DFT results

Formula  Symmetry  System  Functional  Result  experiment
CuAl2-type Zr2Ni  -  -  GGA-PBE  lattice parameter along the a axis 6.499 Å; unit-cell edge length c 5.243 Å  a = 6.49, c = 5.252 Å
BeCd2ZnSe4  Pm, #6  -  GGA-PBE  lattice parameter along the a axis 6.843 Å; unit-cell edge length b 4.093 Å; unit-cell edge length c 7.098 Å; density ρ 5.138 g/cm³; average nearest-neighbour interatomic distance 2.419 Å; average distance d_avg from Zn to the 4 nearest atoms 2.537 Å  -
NaCuHgI4  P222  -  GGA-PBE  lattice parameter along the a axis 6.371 Å; unit-cell edge length b 6.370 Å; unit-cell edge length c 7.165 Å; density ρ 4.538 g/cm³; average nearest-neighbour interatomic distance 2.738 Å; average distance d_avg from Na to the 4 nearest atoms 3.093 Å  -
Zr2TiNiSi4  Pm, #6  substitutional Ga on the Si site (10-fold site), 6.25% Ga substitution  GGA-PBEsol  lattice parameter along the a axis 5.076 Å; unit-cell edge length b 3.691 Å; unit-cell edge length c 6.805 Å; mean distance between the dopant and its 10 nearest neighbours 2.647 Å; volumetric strain based on volume per atom 0.528 %  -